{"compound": "Ni5PdTe12", "space_group": "C2/m, No. 12", "method": "r2SCAN+rVV10", "occupation n_5p per Te atom": 4.2, "occupied Te 5p band centre relative to EF [eV]": -3.55}
{"compound": "TlAtBr4", "space_group": "C2/c", "method": "r2SCAN+rVV10", "occupation n_6s per Tl atom": 1.2, "occupied Tl 6s band centre relative to the VBM [eV]": -6.18, "occupation n_6p per Tl atom": 1.4, "occupation n_6p per At atom": 4.7, "occupied At 6p band centre relative to the VBM [eV]": -1.25, "occupation n_4p per Br atom": 5.2}
{"compound": "YPt2B", "space_group": "P6_222, No. 180", "method": "r²SCAN", "occupation n_4d per Y atom": 2.0, "occupied Y 4d band centre relative to EF [eV]": -3.19, "occupation n_5d per Pt atom": 8.9, "occupied Pt 5d band centre relative to EF [eV]": -3.98, "occupation n_2p per B atom": 2.6, "occupied B 2p band centre relative to EF [eV]": -4.65}
{"compound": "cubic perovskite BaRuO3", "space_group": "Pm-3m", "method": "r²SCAN", "occupation n_5p per Ba atom": 5.9, "occupied Ba 5p band centre relative to EF [eV]": -11.97, "occupation n_4d per Ru atom": 5.9, "occupied Ru 4d band centre relative to EF [eV]": -4.06, "occupation n_2p per O atom": 5.0, "occupied O 2p band centre relative to EF [eV]": -4.18}
{"compound": "La4Ni2InGe4", "space_group": "C2/m, No. 12", "method": "r²SCAN", "occupation n_5s per In atom": 1.2, "occupied In 5s band centre relative to EF [eV]": -5.36, "occupation n_5p per In atom": 1.9, "occupied In 5p band centre relative to EF [eV]": -1.98, "occupation n_4s per Ge atom": 1.4, "occupied Ge 4s band centre relative to EF [eV]": -8.35}
{"compound": "Y3Pt4Ga2", "space_group": "C2/m", "method": "r²SCAN", "occupation n_4p per Ga atom": 2.4, "occupied Ga 4p band centre relative to EF [eV]": -3.39}
{"compound": "TlCuMnTe2", "space_group": "I-4m2", "method": "r2SCAN+rVV10", "occupation n_6s per Tl atom": 1.9, "occupied Tl 6s band centre relative to the VBM [eV]": -5.50, "occupation n_6p per Tl atom": 1.0, "occupation n_3d per Cu atom": 9.8, "occupied Cu 3d band centre relative to the VBM [eV]": -2.33, "occupation n_3d per Mn atom": 5.5}
{"compound": "SrNi2Sn2", "space_group": "P4/nmm, No. 129", "method": "r²SCAN", "occupation n_3d per Ni atom": 9.0, "occupied Ni 3d band centre relative to EF [eV]": -1.65, "occupation n_5s per Sn atom": 1.5, "occupied Sn 5s band centre relative to EF [eV]": -7.58, "occupation n_5p per Sn atom": 3.2, "occupied Sn 5p band centre relative to EF [eV]": -2.78}
{"compound": "SrCa2IrO5", "space_group": "Immm, No. 71", "method": "r²SCAN", "occupation n_5d per Ir atom": 6.7, "occupied Ir 5d band centre relative to the VBM [eV]": -3.96, "occupation n_2p per O atom": 5.2, "occupied O 2p band centre relative to the VBM [eV]": -3.81}
{"compound": "Li3LuI6", "space_group": "C2, No. 5", "method": "r2SCAN+rVV10", "occupation n_5d per Lu atom": 1.9, "occupation n_4f per Lu atom": 14, "occupied Lu 4f band centre relative to the VBM [eV]": -4.28, "occupation n_5p per I atom": 5.5, "occupied I 5p band centre relative to the VBM [eV]": -1.44}
{"compound": "HfRhPtCu", "space_group": "Pmmm", "method": "r²SCAN", "occupation n_3d per Cu atom": 9.7, "occupied Cu 3d band centre relative to EF [eV]": -3.52}
{"compound": "RbGaUBr6", "space_group": "P-31c, No. 163", "method": "r2SCAN+U", "occupation n_4p per Rb atom": 6.0, "occupied Rb 4p band centre relative to the VBM [eV]": -10.16, "occupation n_4s per Ga atom": 2.0, "occupied Ga 4s band centre relative to the VBM [eV]": -2.76, "occupation n_4p per Ga atom": 0.9, "occupation n_6d per U atom": 2.2}
{"compound": "Cs3PbCe3Te8", "space_group": "R-3m", "method": "r2SCAN+rVV10", "occupation n_5p per Cs atom": 6.0, "occupied Cs 5p band centre relative to EF [eV]": -8.72, "occupation n_6s per Pb atom": 1.9, "occupied Pb 6s band centre relative to EF [eV]": -7.04, "occupation n_6p per Pb atom": 1.8, "occupation n_5d per Ce atom": 2.0}
{"compound": "Nb3TeCl7", "space_group": "P-3m1", "method": "r2SCAN+rVV10", "occupation n_3p per Cl atom": 5.3, "occupied Cl 3p band centre relative to the VBM [eV]": -4.36}
{"compound": "C14H18HgI2N2", "space_group": "P-1, No. 2", "method": "r2SCAN+rVV10", "occupation n_2p per C atom": 2.9, "occupied C 2p band centre relative to the VBM [eV]": -4.64, "occupation n_5p per I atom": 5.5, "occupied I 5p band centre relative to the VBM [eV]": -0.70}
{"compound": "K6CuSi2O8", "space_group": "P-1, No. 2", "method": "r2SCAN+U", "occupation n_3p per K atom": 6.0, "occupied K 3p band centre relative to the VBM [eV]": -12.66, "occupation n_3d per Cu atom": 9.3, "occupied Cu 3d band centre relative to the VBM [eV]": -3.71, "occupation n_3p per Si atom": 0.9, "occupied Si 3p band centre relative to the VBM [eV]": -3.68}
{"compound": "ScZrIr2Ga4", "space_group": "Amm2, No. 38", "method": "r²SCAN", "occupation n_3d per Sc atom": 1.8, "occupied Sc 3d band centre relative to EF [eV]": -2.15, "occupation n_4d per Zr atom": 2.9, "occupied Zr 4d band centre relative to EF [eV]": -2.36, "occupation n_5d per Ir atom": 8.0, "occupied Ir 5d band centre relative to EF [eV]": -2.84}
{"compound": "Sc2ZrRh5B2", "space_group": "P4/mbm, No. 127", "method": "r²SCAN", "occupation n_3d per Sc atom": 1.7, "occupied Sc 3d band centre relative to EF [eV]": -2.75, "occupation n_4d per Zr atom": 2.9, "occupied Zr 4d band centre relative to EF [eV]": -3.05, "occupation n_4d per Rh atom": 8.2, "occupied Rh 4d band centre relative to EF [eV]": -3.34}
{"compound": "Cs2BaTa2O7", "space_group": "I4/mmm, No. 139", "method": "r²SCAN", "occupation n_5p per Cs atom": 5.9, "occupied Cs 5p band centre relative to the VBM [eV]": -7.09, "occupation n_5p per Ba atom": 5.9, "occupied Ba 5p band centre relative to the VBM [eV]": -10.12, "occupation n_5d per Ta atom": 2.4, "occupied Ta 5d band centre relative to the VBM [eV]": -3.38}
{"compound": "BaPt4In6", "space_group": "P-6m2, No. 187", "method": "r²SCAN", "occupation n_5p per In atom": 2.1, "occupied In 5p band centre relative to EF [eV]": -3.63}
{"compound": "Ca2ScRh7As3", "space_group": "I-4m2, No. 119", "method": "r²SCAN", "occupation n_4p per As atom": 3.7, "occupied As 4p band centre relative to EF [eV]": -4.28}
{"compound": "Nb5Ir4Ga", "space_group": "P4/mmm, No. 123", "method": "r²SCAN", "occupation n_4p per Ga atom": 2.3, "occupied Ga 4p band centre relative to EF [eV]": -3.23}
{"compound": "YGaSi", "space_group": "I4_1md, No. 109", "method": "r²SCAN", "occupation n_4d per Y atom": 2.2, "occupied Y 4d band centre relative to EF [eV]": -2.74, "occupation n_4s per Ga atom": 0.9, "occupied Ga 4s band centre relative to EF [eV]": -8.56, "occupation n_4p per Ga atom": 2.4, "occupied Ga 4p band centre relative to EF [eV]": -4.22}
{"compound": "Ti2Nb3Zn2", "space_group": "C2/m", "method": "r²SCAN", "occupation n_3d per Ti atom": 3.0, "occupied Ti 3d band centre relative to EF [eV]": -1.34, "occupation n_4d per Nb atom": 4.4, "occupied Nb 4d band centre relative to EF [eV]": -1.72, "occupation n_3d per Zn atom": 9.9, "occupied Zn 3d band centre relative to EF [eV]": -7.34}